Hg2Al2S5 in C2, no. 5 | r²SCAN | bulk modulus B0: 39 GPa
Mo2P3 in P-6m2 | r²SCAN | bulk modulus B0: 180 GPa
CsRuIrAs2 in I-4m2 | r²SCAN | bulk modulus B0: 54 GPa
Sr2Si5N8 in Pnma, no. 62 | r²SCAN | bulk modulus B0: 165 GPa
NbRuSi2 in Pnma | LDA | bulk modulus B0: 231 GPa
WMo2C2O2 in R-3m | r²SCAN | bulk modulus B0: 118 GPa
Rb2Zn3S4 in Ibam, no. 72 | r2SCAN+rVV10 | bulk modulus B0: 36 GPa
C in Immm, no. 71 | r2SCAN+rVV10 | bulk modulus B0: 47 GPa; vs experiment: C (diamond, Fd-3m): bulk modulus 443 GPa (polycrystal, CVD diamond)